Compound, System, Method, Remark, Result
V_Mo near the a-HfO2/1L-MoS2 interface, "monolayer MoS2 side of interface 2, 3.1 Å in, site with 6 S neighbours", r²SCAN+rVV10, one site in one model; a metastable level in HSE06; the carrier is trapped on other atoms nearby; the same calculation in HSE06 missed its lab check, 0/-1 transition energy above the valence-band top of single-layer MoS2 0.71 eV
an O vacancy near the interface of amorphous Al2O3 on monolayer MoS2, 1.5 Å into the amorphous Al2O3 from interface 1, TASK, one site in one model; one charge is only metastable; the same calculation in HSE06 missed its lab check, +1/0 transition energy above the valence-band top of single-layer MoS2 2.06 eV
O vacancy near the interface of an amorphous SiO2 layer on a MoS2 monolayer, "interface 1, depth 4.1 Å into a-SiO2, 2 silicon neighbors", r²SCAN+rVV10, one site in one model; one charge is only metastable; includes a wider rearrangement of the stack; the same calculation in HSE06 missed its lab check, +2/0 transition energy above the valence-band top of single-layer MoS2 -0.70 eV